Simulation summary

Task: estimate the r2SCAN result for NbSc₂LiO₆ (space group R3, #146) (+1.5% biaxial strain in the (0001) plane).
Answer: E_strain 5.095 meV/atom and mean in-plane stress σ∥ (positive = tensile) 4.637 GPa

Task: estimate the HISS+SOC result for Ag₂Ba₂SeTeH₂ (space group P4mm, #99).
Answer: atomic volume 23.6 Å3/atom

Task: estimate the PBEsol result for AlInO2 (space group I4mm) (-1% uniaxial strain along [110]) (remark: without LO-TO splitting).
Answer: highest Γ-point phonon frequency 639 cm^-1

Q: What does MS2 give for GaInCu₂S₄ (space group I-4, #82)?
A: The calculated electronic band gap is 0.66 eV.

Task: estimate the PBEsol result for ZrCuSiAs-type CeCuOSe (space group P4/nmm) (on the lattice of CeCuOTe).
Answer: density of states within about 0.2 eV of the Fermi energy 1.828 states/eV per atom, spin polarisation near the Fermi level 99.91 % and maximum local spin moment 0.870 Bohr magnetons

Q: What does r2SCAN give for AgRbBr₂ (space group P4/nmm, #129) (remark: without LO-TO splitting)?
A: The highest Γ-point phonon frequency is 164 cm^-1.

Q: What does HSE06 give for CuCN₂ (space group Cmcm, #63) (remark: doubtful: it relaxed to a cell whose proportions differ from the given one's by over 8%)?
A: The density of states within about 0.4 eV of the Fermi energy is 0.233 states/eV per atom and the maximum phonon frequency at Γ (simulation cell) is 2030 cm^-1.

Q: What does LDA give for Ag2GeTe2O (space group Cmc21) (remark: doubtful: the gap is so narrow that the bands may be crossed or inverted)?
A: The calculated min. direct gap is 0.395 eV.